First-principles data

Compound  Case  Theory  Remark  Result
Ag adatom on freestanding pristine 1H-MoS2 monolayer, biaxially stretched by 6%  TS for passing through the sheet  r2SCAN+rVV10  -  distance from the sheet's mid-plane 2.23 angstrom; Bader charge of Ag 0.44 e; μ_Ag (Hirshfeld) 0.00 μ_B; total spin moment of the cell 1 μ_B; nearest-neighbor Ag–S distance 2.36 angstrom; nearest-neighbor Ag–Mo distance 2.94 angstrom
Ti_W in free-standing monolayer 2H-WS2  -  rev-vdW-DF2  a lower bound, as the guest's own compounds aren't counted; not checked against measurements  formation energy E_f of the neutral defect in the W-rich limit, relative to hcp Ti -0.30 eV; formation energy E_f of the neutral defect in the S-rich limit, relative to hcp Ti -2.79 eV
bare tungsten(110)  Si2Cl6 adsorbed, cell footprint 1.13 nm²  r2SCAN+rVV10  a lower, reacted state exists  energy of molecular adsorption, with negative values meaning bound -0.87 eV
reaction CH2C(CH)O* + O* → CH2C(C)O* + OH* on the Pt(111) surface  -  r2SCAN+rVV10//rev-vdW-DF2  not checked against measurements  ΔrE for separately adsorbed species -0.02 eV